First-principles data

CuGeAsS [R3m] | r²SCAN | density 5.04 g/cm³ | energy above competing phases -18 meV/atom | cohesive energy 3.66 eV/atom
CsNa₂Lu₇O₁₂ [C2/m] | r²SCAN | volume 16.7 Å³ per atom
RbScTeSe [R3m] | r²SCAN+rVV10 | energy of formation -1.66 eV per atom
Zr₅Te₆ [P6₃/mmc] | r²SCAN+rVV10 | energy of formation -1.03 eV per atom
YCoGe₂(0 0 1) surface [Cmcm], no spin | r²SCAN | work function 4.19 eV
CaAg₃F₆ [C2/m] | r²SCAN | density 5.14 g/cm³ | cohesive energy 3.68 eV/atom
Pd2Bi3 [P63/mmc], (0001) surface, slab: large | r²SCAN | adsorption energy of H by r2SCAN 0.30 eV | adsorption energy of CO by r2SCAN -0.43 eV | adsorption energy of H less that of CO by r2SCAN 0.73 eV
Hg₇SnAs₄I₆ [P2₁3] | r²SCAN+rVV10 | net moment 0.00 μB per atom